DFT results

Q: What does DFT-r2SCAN give for the carbon–vacancy complex (C_Al–V_O) in α-aluminum oxide [#167] (charge +1, C1 symmetry, local vibrational mode: the highest of 2, mainly a stretch of O-C) (remark: its lab check passed, but had no case like this)?
A: The ν_harm is 1159 1/cm, the harmonic frequency with ¹³C substituted for ¹²C at the defect C atom is 1132 1/cm and the harmonic vibrational frequency with ¹⁸O substituted for ¹⁶O at an O site 1.33 Å from the defect C atom is 1139 1/cm.

Q: What does r2SCAN+rVV10 give for the band of the bend of SiH bonded to three Si (8 modes per cell) on Si(100)-2×1 saturated with one OH and one H per dimer (OH groups aligned on one side of the row) (A_cell = 1.2 nm²)?
A: The intensity-weighted harmonic frequency ΣI_iω_i/ΣI_i is 614 1/cm and the harmonic wavenumber with deuterium substituted for hydrogen is 454 1/cm.

Q: What does rev-vdW-DF2 give for the band of the Si-O stretch of OH bonded to Si (mixed with the motion of the slab's own bonds; one mode per cell) at the reacting site after the step O-H* + Hf(OMe)4 → O-Hf(OMe)3* + MeOH on α-cristobalite SiO2(101) with a single-silanol density of 4.9 nm⁻² (A_cell = 1.6 nm²) (remark: such values missed their lab check in r2SCAN+rVV10; the product may have lower forms)?
A: The ν̃_harm is 925 1/cm.

Task: estimate the RPBE at r2SCAN's lattice result for the vacancy–hydrogen complex (V_O–H_i) in rutile tin dioxide (charge +1, C2v symmetry, local vibrational mode: the highest of 3) (remark: the H fills the vacancy).
Answer: ν_harm 1109 1/cm

Q: What does r2SCAN+rVV10 give for the band of the rock of CH3 bonded to Si (mixed with the antisymmetric Si-C stretch of CH3 bonded to Si; the 2nd highest in wavenumber of 3 such; 2 modes per cell) at the reacting site after the step O-H* + SiMe3(NMe2) → O-SiMe3* + HNMe2 on hydroxylated monoclinic HfO2(001), with 7.6 bridging OH per nm² (1.1 nm² cell) (remark: such values missed their lab check in r2SCAN+rVV10; the product may have lower forms)?
A: The intensity-weighted harmonic frequency ΣI_iω_i/ΣI_i is 763 1/cm and the harmonic wavenumber with deuterium substituted for hydrogen is 621 1/cm.

Q: What does HSE06 at r2SCAN's lattice give for the hafnium–magnesium complex (Hf_Si–Mg_Si) in β-silicon nitride (charge -1, C1 but nearly Cs symmetry, local vibrational mode: the 2nd highest of 2, mostly of atoms other than the defect's Mg)?
A: The ν_harm is 1207 1/cm.

Task: estimate the DFT-r2SCAN result for the boron–fluorine complex (B_Ga–F_N) in wurtzite gallium nitride (charge +2, Cs symmetry, local vibrational mode: the 7th highest of 9, in a phonon gap) (remark: its lab check passed, but had no case like this).
Answer: ν_harm 429 1/cm and harmonic local-mode frequency with boron-10 substituted for the defect's boron-11 atom 434 1/cm